Simulation summary

r²SCAN+rVV10 predicts that a substrate-free Hf$_{0.5}$Zr$_{0.5}$O$_{2}$ film with a thickness of 6 cation layers, cut parallel to the (010) plane of the polar Pca21 crystal (P ∥ c, alternating Hf/Zr planes, 1 HF(ads)/27 Å² on each face) (remark: not checked against measurements) has a percent change in the distance between cation planes 1 and 2 with respect to the bulk (counting inward from each surface and averaging the two) of -1.5 % and a percent change in the distance between cation planes 3 and 4 with respect to the bulk (counting inward from each surface and averaging the two) of -0.6 %. r2SCAN gives an O atom (neighbours Ga at 1.86 Å (which has 4 O), Zn at 2.00 Å (4 O), In at 2.17 Å (6 O), In at 2.57 Å (4 O); 3.58 Å from the defect) at an O vacancy holding one H (charge -1; as H on metal; the missing O was bonded to 1 In and 2 Zn; nearest metals Zn at 1.2 Å, In at 1.8 Å, Zn at 2.0 Å, Zn at 3.2 Å and Zn at 3.3 Å) in a-In–Ga–Zn–O with cation ratio In:Ga:Zn = 2:1:3 (remark: not checked against measurements; a learned potential made the glass; it may ionize in a larger cell; metals trap two of the electrons, and in HSE06 such forms are almost never as stable as charge +1; without the cell's charged background, about 0.2 eV higher per unit of positive charge; with the core hole its sign may differ) an initial-state ΔBE(O 1s) vs. the O mean in the defect-free film of 0.11 eV and an O 1s binding energy shift without final-state effects, relative to the same atom in the absence of the defect of -0.36 eV. HSE06 predicts that Cr$_{Si}$ in zinc-blende Si$_{0.5}$Ge$_{0.5}$ (ordered alloy, -1 charge state, total spin 3/2, near-C3v symmetry) (remark: may be spin-contaminated) has a N↑ − N↓ summed over all Cr atoms of 3.70 electrons, a N↑ − N↓ summed over all Ge atoms of -0.55 electrons and a N↑ − N↓ summed over all Si atoms of -0.15 electrons. r²SCAN ΔSCF predicts that the (Be$_{C}$ + H$_{i}$) complex in carbon (C) (Fd-3m) (charge -1, atom: C with 3 C at 1.51 Å and 1 Be at 1.59 Å, 1.6 Å from the defect) (remark: such values missed their lab check; one k-point can split like atoms by about 0.3 eV) has a C 1s core-level shift (CLS) referenced to the ideal bulk crystal of -3.16 eV, a C 1s initial-state CLS vs. defect-free bulk of -3.30 eV and a ΔE$_{B}$(C 1s) due to final-state effects (vs. the pristine host) of 0.14 eV. BEEF-vdW on rev-vdW-DF2 geometries gives an ordered monolayer of the amine C18H39N (R-NH2 → RNH2*, R = octadecyl) on bare GaN(10-10) (3.04 molecules per nm², 1 per cell) (remark: this kind of calculation missed its lab check; such changes were mostly too negative; protons moved, so the layer isn't quite the equation's product) a surface-dipole contribution to the work function change on coating (vacuum-level step, no band bending) of -0.68 eV. r2SCAN predicts that an O atom (neighbours In at 2.12 Å (which has 6 O), In at 2.14 Å (5 O), In at 2.17 Å (6 O), In at 2.29 Å (6 O)) in a-In–Ga–Zn–O with cation ratio In:Ga:Zn = 4:1:1 (pristine structure from quench run 5) (remark: not checked against measurements; a learned potential made the glass) has an initial-state ΔBE(O 1s) vs. the O mean in the defect-free film of 0.16 eV. HSE06 predicts that Sn on In's site near the interface of amorphous Al2O3 on amorphous In3GaZn2O8 (2.4 Å into the amorphous In3GaZn2O8 from interface 1, at a site bonded to 5 O) (remark: one site in one model; shallow levels aren't counted) has a stable defect charge from VBM to CBM of amorphous In$_{3}$GaZn$_{2}$O$_{8}$ of 1 e. optB88-vdW//rev-vdW-DF2 predicts that CH$_{3}$OH* dissociating to CH$_{3}$O* + H* on Ru(0001) at 3.1 Me-amd/nm² (1.59 nm² cell, Me-amd: N,N'-dimethylacetamidinate) (remark: the same calculation in rev-vdW-DF2 missed its lab check on clean surfaces' barriers) has a transition-state energy relative to the adsorbed reactant of 0.76 eV, an activation barrier for the back reaction starting from separately adsorbed products of 1.05 eV and a TS energy vs. gas-phase reactant of 0.39 eV. HSE06//r²SCAN+rVV10 predicts that pristine hexagonal-phase La$_{2}$O$_{3}$(0001) slab after HCl adsorption at 11.6 per nm² (periodic surface cell, 1.20 nm² in area) (remark: a rebuilt layer, which a real surface needn't reach) has a vacuum level shift relative to the unmodified surface, referenced to the electrostatic potential deep in the slab of 1.27 eV. RPBE gives PtSi (Pnma) (MnP-type structure, axes b < a < c, in tension along [001], other stresses relaxed) (remark: the same calculation in r2SCAN missed its lab check; in r2SCAN the structure is unstable, or nearly so, even before it's strained; earlier instabilities weren't tested) a theoretical tensile strength, taken at the first true-stress peak of 14.2 GPa. LAK on r²SCAN geometries gives an O atom (neighbours Ga at 1.93 Å (which has 4 O), Ga at 1.99 Å (5 O), Zn at 2.06 Å (4 O), In at 2.29 Å (6 O); 2.32 Å from the defect) at an O vacancy with one H 6.8 Å away (charge +1; as H on metal; the missing O was bonded to 2 In, 1 Ga and 1 Zn; the metals nearest to the vacant site are Zn at 1.9 Å, In at 1.9 Å, Ga at 2.3 Å, In at 2.5 Å and In at 3.4 Å) in a-In–Ga–Zn–O with cation ratio In:Ga:Zn = 3:2:1 (remark: such values missed their lab check; a learned potential made the glass; includes a lasting rearrangement of the glass) a ¹⁷O NMR quadrupolar coupling parameter C_Q of 2.29 MHz and a quadrupole asymmetry parameter η of 0.26. LAK ΔSCF on r²SCAN geometries predicts that the O atom (of those within 4 Å) whose 1s level changes most at interstitial H (charge -1) in gallium zinc oxide (amorphous, 1 Ga per 5 Zn) (remark: not checked against measurements; a learned potential made the glass; some sites include a lasting rearrangement of the glass; most sites probably have a lower form) has a site-to-site variation (1σ) in the O 1s core-level shift across 27 sites of 0.48 eV. ωB97M-V/C-PCM//B3LYP-D4 gives the aqueous oxidation of the Si-Sb bond of SiH2(OH)-SbH2 (a cluster model of antimony-doped silicon) by H2O2 with F⁻ (multi-step oxidation pathway, 3 extra explicit waters, 1 mol L⁻¹ pre-associated etchant) (remark: this method missed its lab check; a structure keeps a stray imaginary mode) a ΔG of the reactant complex vs. separated reactants (25 °C) of 17.1 kJ/mol. r²SCAN with HSE06 band edges predicts that Rh$_{B}$ in c-boron arsenide (growth conditions chosen to minimise the dopant's formation energy, chemical potentials of -1.96 eV (Rh) and -0.24 eV (B) referenced to the elements) (remark: not checked against measurements) has a formation energy E$_{f}$ of the defect with charge +2 for a Fermi level at the top of the valence band of 3.31 eV, a formation energy E$_{f}$ of the defect with charge 0 for a Fermi level at the top of the valence band of 4.14 eV, a formation energy E$_{f}$ of the defect with charge -1 for a Fermi level at the top of the valence band of 5.67 eV, a formation energy E$_{f}$ of the defect with charge -2 for a Fermi level at the top of the valence band of 8.00 eV and a midgap formation energy of 4.14 eV. rev-vdW-DF2 gives bilayer GaSe-structure Ga$_{2}$SSe in AbbA BaaB stacking with S faces meeting at the interface (Se-Ga-Ga-S below, S-Ga-Ga-Se above) (stacking listed bottom to top, anions in uppercase) (remark: not checked against measurements) an interlayer C-mode frequency (rigid-layer approximation) of 14.1 1/cm and an interlayer breathing mode frequency in the rigid-layer approximation of 28.0 1/cm. rev-vdW-DF2 gives the band of the O-H stretch of OH bonded to two Al (one mode per cell) at the reacting site after the step O-H* + Ru(EtCp)2 → O-Ru(EtCp)* + EtCpH on hydroxylated α-Al$_{2}$O$_{3}$(0001) surface with 15.3 bridging OH groups per nm² (computational cell 1.4 nm² in area) (remark: such values missed their lab check in r2SCAN+rVV10; the product may have lower forms) a harmonic vibrational frequency of 3675 1/cm.